Computed values

HSE06 run on bixbyite In2O3, nitrogen dopant on an oxygen site (N_O), charge +3, spin 1, about C1 symmetry, nucleus: In with 5 O at 2.09 to 2.19 Å, 3.43 Å from the atom with the most spin (remark: the isotropic part lacks core polarization) finished: isotropic ¹¹⁵In hyperfine coupling a = -7.04 MHz, axial ¹¹⁵In hyperfine coupling b (A∥ = a + 2b) = 2.12 MHz
DD-PBE0 on HSE06 geometries run on indium gallium zinc oxide (InGaZnO4) [P2/m], sulfur dopant on an oxygen site (S_O), Ga and Zn ordered in rows, charge +3, spin 1/2, on the O site with 3 In and 1 Zn at a mean 2.12 Å, about C1 symmetry, nucleus: In with 6 O at 2.13 to 2.23 Å, 3.42 Å from the atom with the most spin (remark: this charge is never the stable one; the isotropic part lacks core polarization) finished: isotropic ¹¹⁵In hyperfine coupling a = -55.2 MHz, axial ¹¹⁵In hyperfine coupling b (A∥ = a + 2b) = -1.32 MHz